DFT results

When a threefold-coordinated N with a dangling bond (bonded to two Ga and one Al) near Si3N4/Al0.25Ga0.75N interfaces on polar Al0.25Ga0.75N faces (0.8 Å into the Al0.25Ga0.75N from interface 2, the N face, (000-1), of Al0.25Ga0.75N against Si3N4, total charge 0, reaction: N• + H2 → N-H + H) is calculated with RPBE (remark: one path at one site in one model; the released atom ends up bonded, not free; more than one step, with one saddle converged; not checked against measurements), the forward activation energy is 0.30 eV and the barrier height for the reverse reaction is 0.91 eV.
We ran DFT (r2SCAN) on an O vacancy near the interface of nitrided SiO2 on Si(001) (1.1 Å into the Si from interface 1, total charge 0, reaction: Si-Si + H2 → Si-H + H-Si) (remark: one path at one site in one model; not checked against measurements) and found that its forward activation energy is 1.80 eV, its barrier height for the reverse reaction is 1.61 eV and its ΔE_rxn is 0.20 eV.
When V_O defect in the interface region of a-Al2O3 on a-InGaZn4O7 (1.0 Å into the amorphous InGaZn4O7 from interface 1, total charge +2, reaction: H in the O vacancy + H on a nearby anion → the vacancy + H2) is calculated with DFT (r2SCAN) (remark: one path at one site in one model; not checked against measurements), the forward activation energy is 0.78 eV, the barrier height for the reverse reaction is 0.56 eV and the ΔE_rxn is 0.21 eV.
When a C dangling bond (backed by three Si, a C adatom over a second-layer C) near the interface of nitrided SiO2 on the polar faces of 4H-SiC (0.5 Å into the amorphous SiO2 from interface 1, the Si face, (0001), of 4H-SiC against nitrided SiO2, total charge 0, reaction: C• + H2 → C-H + H) is calculated with HISS (remark: one path at one site in one model; the same calculation in HSE06 missed its lab check), the forward activation energy is 0.40 eV, the barrier height for the reverse reaction is 0.53 eV and the ΔE_rxn is -0.14 eV.
We ran hybrid DFT (HSE06) on V_O defect in the interface region of a-HfO2 on a-In3GaZn2O8 (2.0 Å into the amorphous HfO2 from interface 1, total charge +1, reaction: H in the O vacancy → the vacancy + H on a nearby anion) (remark: one path at one site in one model; not checked against measurements) and found that its forward activation energy is 1.92 eV.
When a Si DB backed by three O atoms near the Si0.75Ge0.25(001)/SiO2 interface, Si0.75Ge0.25 strained to Si (3.6 Å into the amorphous SiO2 from interface 2, total charge 0, reaction: Si-H + HF → Si-F + H2) is calculated with DFT (r2SCAN) (remark: one path at one site in one model; not checked against measurements), the forward activation energy is 1.62 eV.
When a Si dangling bond (two Si and one O back bonds) near the interface of Al-doped HfO2/SiO2/Si(001) (0.5 Å into the Si from interface 1, the upper (001) face of Si against SiO2, total charge 0, reaction: Si• + H2 → Si-H + H) is calculated with RPBE (remark: one path at one site in one model; the same calculation in HSE06 missed its lab check), the forward activation energy is 1.05 eV.
When a regular Al-O bond near the interface of Al2O3 on As-terminated In0.5Ga0.5As(001) (1.0 Å into the amorphous Al2O3 from interface 1, the upper As-terminated (001) face of In0.5Ga0.5As against Al2O3, total charge 0, reaction: Al-O + HF → Al-F + H-O) is calculated with r2SCAN+rVV10 (remark: one path at one site in one model; the bonds that change differ from those named; not checked against measurements), the forward activation energy is 1.09 eV, the barrier height for the reverse reaction is 0.83 eV and the ΔE_rxn is 0.26 eV.
We ran RPBE on regular Hf-O bonding site near the all-amorphous interface of HfO2 on InGa3Zn2O8 (1.7 Å into the amorphous HfO2 from interface 1, total charge 0, reaction: Hf-O + H2 → Hf-H + H-O) (remark: one path at one site in one model; not checked against measurements) and found that its forward activation energy is 1.28 eV, its barrier height for the reverse reaction is 0.68 eV and its ΔE_rxn is 0.60 eV.
We ran HISS on the •Si≡N3 defect near the Si3N4/GaN(1-100) interface (5.0 Å into the amorphous Si3N4 from interface 2, total charge 0, reaction: Si• + H2 → Si-H + H) (remark: one path at one site in one model; the bonds that change differ from those named; the released atom ends up bonded, not free; an end point may not be fully relaxed; not checked against measurements) and found that its forward activation energy is 0.42 eV.
We ran HISS on regular Si-O bonding site near the all-amorphous interface of SiO2 on InGaZnO4 (0.4 Å into the amorphous InGaZnO4 from interface 1, total charge 0, reaction: Si-O + H2S → Si-SH + H-O) (remark: one path at one site in one model; not checked against measurements) and found that its forward activation energy is 3.92 eV, its barrier height for the reverse reaction is 2.43 eV and its ΔE_rxn is 1.48 eV.
We ran hybrid DFT (HSE06) on an O vacancy near the interface of amorphous Al2O3 on amorphous SiO2 (6.1 Å into the amorphous SiO2 from interface 1, total charge 0, reaction: among the atoms of Si-Si + H2, a step that breaks H-H and forms Si-H and Si-H) (remark: one path at one site in one model; a more direct path may be much lower; may include a change elsewhere in the stack; not checked against measurements) and found that its forward activation energy is 1.02 eV and its barrier height for the reverse reaction is 4.02 eV.
We ran DFT (r2SCAN) on V_O defect in the interface region of a-Al2O3 on a-InGa3Zn2O8 (0.3 Å into the amorphous InGa3Zn2O8 from interface 1, total charge +1, reaction: H in the O vacancy → the vacancy + H on a nearby anion) (remark: one path at one site in one model; not checked against measurements) and found that its forward activation energy is 1.66 eV, its barrier height for the reverse reaction is 1.75 eV and its ΔE_rxn is -0.09 eV.
When a regular Hf-O bond near the interface of amorphous HfO2 on amorphous InGaZn4O7 (1.7 Å into the amorphous HfO2 from interface 2, total charge 0, reaction: among the atoms of Hf-O + HF, a step that breaks In-F, Zn-F, Hf-O, Hf-O and O-H and forms Zn-O, O-H, Hf-F and Hf-F) is calculated with RPBE (remark: one path at one site in one model; a more direct path may be much lower; may include a change elsewhere in the stack; not checked against measurements), the forward activation energy is 1.79 eV and the barrier height for the reverse reaction is 0.68 eV.
We ran HISS on an O vacancy near the interface of amorphous Al2O3 on cubic bixbyite In2O3(001) (0.1 Å into the bixbyite In2O3 from interface 2, total charge 0, reaction: the O vacancy + H2 → 2 H on its cations) (remark: one path at one site in one model; may include a change elsewhere in the stack; more than one step, with one saddle converged; not checked against measurements) and found that its forward activation energy is 1.39 eV and its barrier height for the reverse reaction is 1.97 eV.
When the •Si≡Si3 defect near the Al2O3/Si(001) interface (0.9 Å into the Si from interface 1, the upper (001) face of Si against Al2O3, total charge 0, reaction: Si• + H2 → Si-H + H) is calculated with DFT (r2SCAN) (remark: one path at one site in one model; the bonds that change differ from those named; the released atom ends up bonded, not free; the same calculation in HSE06 missed its lab check), the forward activation energy is 0.94 eV, the barrier height for the reverse reaction is 1.52 eV and the ΔE_rxn is -0.58 eV.